- initially clean monoclinic ZrO$_2$($\bar{1}$11) with 3.0 × 10¹⁴ O atoms per cm² replaced, each by 2 Br atoms, 1.33 nm² cell: r2SCAN+rVV10 (remark: from a provisional projection) initial mean ICOHP of intact Zr–O backbonds, surface Zr later bonded to 1 added Br -4.04 eV, average Zr-O back-bond ICOHP after surface modification (unbroken bonds, surface Zr with 1 added Br) -4.15 eV
- Pt(111) surface with a 1/4 ML (2×2) oxygen overlayer in fcc hollow sites, surface Pt atom (bonded to 9 Pt; 1.3 Å below the surface's top heavy atom; one of 4 alike): PBEsol ΔSCF on r2SCAN+rVV10 geometries Pt 4f7/2 core-electron binding energy (CEBE) from E$_F$ on a scale anchored to one measured line 70.62 eV, binding energy offset of the platinum 4f7/2 photoemission peak from the substrate's own peak -0.44 eV
- gaseous GeO⁺, doublet, cation of: germanium monoxide: ωB97X-D3(BJ) Hirshfeld partial charge on germanium 1.06 e, Hirshfeld partial charge on oxygen -0.06 e, Hirshfeld spin population ρ$_{spin}$(Ge) 0.07, Hirshfeld spin population ρ$_{spin}$(O) 0.93
- the reactant complex of the gas-phase reaction SiCl3(CH2CH2CH3) + Si(NH2)(OSiH3)3 → Si(OSiH3)3(NHSiCl2(CH2CH2CH3)) + HCl, singlet; second reactant: a molecular model of an amino group on oxide; surface modeled: silicon oxynitride: ωB97X-D3(BJ) H-Cl internuclear distance for the bond formed in going from reactants to products 2.79 Å, Mayer bond order (MBO) of the H–Cl bond created during the reaction 0.02
- one titanium atom replacing a host atom 4.0 Å beneath the (0001) face of ferromagnetic cobalt: BEEF-vdW on rescaled rev-vdW-DF2 geometries (remark: the same calculation in rev-vdW-DF2 missed its lab check on pure metals) ΔE for host + Ti(s) → host with Ti replacing one Co + Co(s, ferromagnetic) -0.51 eV
- 4H-SiC (space group P63mc), interstitial Ti, net spin 3 μB at charge +1 and 2 μB at charge 0: HSE06 (remark: the spin is unsure) (0/+1) CTL above the VBM 2.80 eV, (0/+1) CTL below the CBM 0.34 eV
- Al_Ni defect 0.7 Å beneath the Si-terminated (111) surface of NiSi$_2$: RPBE on rescaled rev-vdW-DF2 geometries (remark: the same calculation in rev-vdW-DF2 missed its lab check on pure metals; reference state: metastable, as a structure with a displaced host atom lies lower) energy of segregation from the corresponding site 3.8 Å deep to this site (negative if favorable) -0.83 eV
- H interstitial in amorphous In-Zn-O (In:Zn = 1:2), 156-atom sample no. 7, Fermi level at the conduction band minimum, against ½H2: HISS (remark: a learned potential made the glass; the activation energy is too high, to judge by measurements; a lower path may be missing) formation energy of the most stable site plus percolation barrier for migration, charge +1 0.41 eV
- 5-atom Mo cluster on TiN(111), with a full layer of O in the places of the next N, and H on one O in three, lowest form found, unreacted with the surface: r2SCAN+rVV10 (remark: this method missed its lab check; rests on an intact structure that is metastable against reacting with the surface; an idealized termination) energy released per atom when isolated adatoms aggregate into the cluster (positive if exothermic) 1.86 eV, adatom detachment energy (one atom, final state an isolated adatom) 2.84 eV, energy per atom relative to the bulk metal 2.88 eV, average binding energy per atom of the supported cluster, free-atom reference (positive = bound) 3.11 eV, ΔE of fission into supported clusters of size 3 and 2 3.47 eV
- the gas-phase ion-pair formation e⁻ + BHMe2 → BHMe⁺ + CH3⁻ + e⁻: r2SCAN-D4//ωB97X-D3(BJ) (remark: not checked against measurements) thermochemical threshold E$_{th}$(0 K) 11.40 eV
- a regular O atom near the interface of amorphous SiO2 on amorphous InGaZnO4, 2.2 Å into the amorphous InGaZnO4 from interface 1, total charge +1, reaction: O-H → H on another O, sought towards the channel's middle: HSE06 + transition-state theory with a kT/h prefactor (remark: one path at one site in one model; not checked against measurements) log₁₀ of the forward reaction rate (s⁻¹) including zero-point energy at 125 °C 8.2, log₁₀ of the forward reaction rate (s⁻¹) including zero-point energy at 400 °C 10.4
- Si$_2$N$_2$O in non-crystalline form, reaction Si-N + H2O → Si-OH + H-N of one molecule with one Si-N bond, at one 1.79 Å bond picked for a low transition state, with the attacked Si bonded to 4 N, and the leaving N to 3 Si at angles of 93° and 156° to the bond: PBE0-D3(BJ) on r2SCAN+rVV10 geometries (remark: a learned potential made the glass) calculated E$_g$(Γ) before the molecule arrives 5.38 eV, calculated Γ-point band gap of the supercell in the pre-reaction complex 5.46 eV, calculated electronic gap of the cell at k = 0 in the transition state (TS) 5.46 eV, calculated zone-centre energy gap of the cell at the product geometry 5.47 eV
- the gas-phase reaction AlH2(vinyl) → AlH + C2H4: r2SCAN-D4//ωB97M-V (remark: not checked against measurements) ΔH‡_298K for a single step 252.7 kJ/mol
- a-HfO$_2$ with an OH site density of 6.7 sites/nm², reaction [C5H7O2]* + HfCp2Me2 → Me* + [C5H7O2]Hf(C5H5)2Me* (HfCp2Me2 = bis(cyclopentadienyl)dimethylhafnium) at a full inhibitor layer of acetylacetone (enol) (bound by Hacac + OH* → C5H7O2* + H2O; 3.3 per nm²), 1.19 nm² cell: rev-vdW-DF2//r2SCAN+rVV10 (remark: not checked against measurements; a higher saddle may lie on the way; an unconfirmed saddle; one patch of a glass that a learned potential made) E$_{TS}$ relative to the separated reactants 1.27 eV, reaction barrier from the adsorbed state 1.83 eV
- undercoordinated Si atom with three C neighbours near the interface of 4H-SiC/SiO$_2$ on the polar faces of the 4H-SiC, 0.8 Å into the 4H-SiC from interface 1, the Si face, (0001), of 4H-SiC against SiO2, total charge 0, reaction: Si• + H2 → Si-H + H: HSE06 (remark: one path at one site in one model; the released atom ends up bonded, not free; this method missed its lab check) forward reaction barrier 0.92 eV, reverse reaction barrier 2.06 eV, energy change of the reaction (products minus reactants) -1.15 eV
- InMe3 adsorbed on fluorinated bixbyite In2O3(111), with 10.1 F per nm², coverage 0.56 per nm², intact: r2SCAN+rVV10 (remark: partly dissociated, with a bond stretched by over 18%; the gap nearly closes, so it's sensitive to the cell and method; one of several forms of this termination; at best metastable, as a reacted form is lower in r2SCAN+rVV10) net Bader charge of the adsorbate 0.85 e, vacuum energy level shift on adsorption -1.37 eV, adsorbate spin magnetic moment from Hirshfeld partitioning (absolute value) 0.98 μ_B
- gas-phase reaction CuCl + CH$_3$OH → Cu(CH$_3$O) + HCl: collision-limit rate theory on ωB97M-V//ωB97X-D3(BJ) (remark: this method missed its lab check on rates; no saddle was found, and the real rate may be far lower; the pair may be trapped as a complex) upper bound on log₁₀(k$_∞$/k$_{coll}$) at 100 °C -18.5, upper bound on log₁₀(k$_∞$/k$_{coll}$) at 200 °C -14.6, upper bound on log₁₀(k$_∞$/k$_{coll}$) at 300 °C -12.1, upper bound on log₁₀(k$_∞$/k$_{coll}$) at 400 °C -10.3
- gaseous InMe2(vinyl), name: dimethyl(vinyl)indium: B2GP-PLYP-D3(BJ)//ωB97X-D3(BJ) (remark: not checked against measurements) IE_v 9.03 eV, adiabatic ionisation energy 8.04 eV, adiabatic electron affinity (EA_a) 0.30 eV, vertical detachment energy (VDE) of the anion 1.03 eV
- O atom in an interstitial site of the asymmetric 64° (8 $\bar{9}$ 1 12)/(3 2 $\bar{5}$ $\bar{1}$8) GB in hcp Ru, site ranked 99 of 159 from the most stable by a learned potential, 0.8 solute atoms per nm²: r2SCAN (remark: not checked against measurements) segregation energy relative to the most stable bulk Ru site (negative = bound) -0.70 eV
- reaction Mn(CO)4(g) + e⁻ → Mn(CO)3⁺(g) + CO(g) + 2e⁻: PBE0-D3(BJ)//ωB97X-D3(BJ) (remark: not checked against measurements; a ground state's spin is unsure) thermochemical threshold E$_{th}$(0 K) 7.96 eV
- SiMe3(NMe2) adsorbed on hydroxylated bixbyite Y2O3(111), with 3.1 bridging OH per nm², coverage 0.52 per nm², intact: HSE06-D3//r2SCAN+rVV10 (remark: not checked against measurements) adsorbate binding energy E$_b$ (more negative = stronger binding) -1.10 eV
- InP (F-43m) at a substitutional Ge doping level of 7.3×10²⁰ cm⁻³ (P-site dopant fraction x = 3.7%), periodic array of neutral dopants, at the undoped r2SCAN+rVV10 lattice, no spin-orbit coupling: r2SCAN (remark: the same calculation in HSE06 missed its lab check) blue shift of the absorption edge 0.183 eV
- aqueous Si-N bond rupture in the Si(OSiH$_3$)(NH$_2$)$_2$-NHSiH$_3$ cluster model of Si oxynitride with HF$_2$⁻ as the etching species, 3 further explicit waters, etchant at 1 mol/L, associative path: LC-ωPBE-D3(BJ)/SMD//B3LYP-D4 (remark: this method missed its lab check; probably overstates the barrier, as another protonated group would leave first; ωB97M-V's Si-N barriers are far below those from measured etch rates) Δ‡G at 25 °C (greatest increase from the reactants or any preceding local minimum) 81.8 kJ/mol, log10 k (Eyring, per bond, k in s⁻¹, 25 °C, 1 M etchant) -1.5
- Σ5 (001) twist grain boundary in rock-salt TiC: r2SCAN (remark: not checked against measurements) GBE 1.998 J m⁻², excess volume per unit interface area -0.02 Å